DFT results

formula  space group  theory  result
Ga2Bi2Rb2O7  P-3m1, No. 164  r²SCAN  energy above the hull (EAH) 1 meV atom⁻¹; cohesion energy 4.17 eV atom⁻¹; crystallographic density Dx 5.48 g/cm^3; formation energy with SOC -1.681 eV atom⁻¹
Al3CoY3Si2  P-62m, No. 189  r²SCAN  Y 4d orbital occupancy per atom 2.2; barycentre of the filled part of the Y 4d band referenced to the Fermi energy -2.61 eV; Co 3d orbital occupancy per atom 8.0; barycentre of the filled part of the Co 3d band referenced to the Fermi energy -1.64 eV; Al 3p orbital occupancy per atom 2.2; barycentre of the filled part of the Al 3p band referenced to the Fermi energy -3.42 eV
ZnBaOTe  P6_3mc, No. 186  r2SCAN+rVV10  Ba 5p orbital occupancy per atom 5.9; barycentre of the filled part of the Ba 5p band referenced to the valence band edge Ev -11.76 eV; Zn 3d orbital occupancy per atom 9.9; barycentre of the filled part of the Zn 3d band referenced to the valence band edge Ev -6.39 eV; O 2p orbital occupancy per atom 5.4; barycentre of the filled part of the O 2p band referenced to the valence band edge Ev -2.01 eV
Al4NiY  Cmcm, No. 63  r²SCAN  interband contribution to ε2 at 0.5 eV 56; interband contribution to ε2 at 0.75 eV 46; interband contribution to ε2 at 1 eV 33; interband contribution to ε2 at 1.25 eV 31; interband contribution to ε2 at 1.5 eV 29; interband contribution to ε2 at 2 eV 23
Cu2MgCr4S8  R-3m  r²SCAN  volume per atom 17 Å³/atom
V5Si3  I4/mcm  r²SCAN  V 3d orbital occupancy per atom 4.1; barycentre of the filled part of the V 3d band referenced to the Fermi energy -1.81 eV; Si 3p orbital occupancy per atom 3.1; barycentre of the filled part of the Si 3p band referenced to the Fermi energy -3.74 eV
YCe2Cs3Se6  C2/m, No. 12  r2SCAN+rVV10  Bader partial charge averaged over Cs sites 0.77 e; Bader partial charge averaged over Ce sites 1.82 e; Bader partial charge averaged over Y sites 1.98 e; Bader partial charge averaged over Se sites -1.32 e
MoSrF7  P2_1, No. 4  r2SCAN+U  rigidity modulus 27.9 GPa; Young modulus 72.3 GPa; Poisson's ratio 0.30; crystallographic density Dx 4.52 g/cm^3; bulk modulus B 58.6 GPa; Ranganathan–Ostoja-Starzewski anisotropy index 0.41
β′-ZnCu  -  r²SCAN  CIE L* 93; a* coordinate in CIELAB color space -1; CIE 1976 b* coordinate 48; CIELAB chroma 48
double perovskite GdLiCs2Cl6  -  r2SCAN+rVV10  opposite-spin valence band edge below the VBM 0.00 eV; conduction band edge splitting ΔEc between spin channels 0.96 eV
C22H24La2O16  P-1, No. 2  r2SCAN + spin-orbit coupling  spin splitting ΔEVB 0.00 meV; valence-band spin-splitting constant 0.00 eV Å; conduction-band spin splitting Δc 0.00 meV; coefficient α of the linear-in-k spin splitting in the conduction band 0.00 eV Å
MgBi2Te4  R-3m, No. 166  r2SCAN + spin-orbit coupling  spin splitting ΔEVB 0.00 meV; valence-band spin-splitting constant 0.00 eV Å; conduction-band spin splitting Δc 0.00 meV; coefficient α of the linear-in-k spin splitting in the conduction band 0.00 eV Å
SrHAsO4·H2O  Pbca, No. 61  r²SCAN  band gap pressure coefficient 44.5 meV/GPa; calculated dE_g/d ln V -2.47 eV; calculated logarithmic volume derivative of the minimum direct bandgap -2.52 eV; bulk modulus B 55.4 GPa
Co(BrO4)2·6H2O  P-3m1, No. 164  r2SCAN+rVV10  Bader partial charge averaged over Co sites 1.49 e; Bader partial charge averaged over H sites 0.63 e; Bader partial charge averaged over Br sites 2.81 e; Bader partial charge averaged over O sites -1.05 e
CaSiN2  I-42d  r²SCAN  conduction-band effective mass parallel to the ab plane 1.8 m₀; electron effective mass along c 1.6 m₀
Pd3YLa  Cmcm, No. 63  r²SCAN  density of states at the Fermi level 0.56 per eV per atom